DFT results

1. Bi$_{2}$TiO$_{5}$ in Cmc2$_{1}$, orthorhombic: r2SCAN lattice vibrational free energy at 50 K 56 meV atom⁻¹, lattice vibrational free energy at 100 K 53 meV atom⁻¹, lattice vibrational free energy at 200 K 39 meV atom⁻¹, lattice vibrational free energy at 298 K 16 meV atom⁻¹, lattice vibrational free energy at 600 K -90 meV atom⁻¹, lattice vibrational free energy at 1000 K -288 meV atom⁻¹